{"compound": "AlCoIrTi", "space_group": "P4₂22", "method": "DFT (PBEsol)", "electronic DOS in a window of about ±0.4 eV centered on the Fermi energy [states/eV per atom]": 0.571, "spin polarisation in the vicinity of the Fermi level [%]": 20.58, "maximum spin magnetic moment on a single atom [μ_B]": 0.914}
{"compound": "MgMnRu₂", "space_group": "R3̄m", "system": "(0001) in-plane biaxial strain of +1.5%", "method": "DFT (r2SCAN)", "electronic DOS in a window of about ±0.4 eV centered on the Fermi energy [states/eV per atom]": 1.019, "maximum spin magnetic moment on a single atom [μ_B]": 3.246, "strain energy [meV/atom]": 6.756, "average in-plane normal stress (+ tensile, − compressive) [GPa]": 5.022}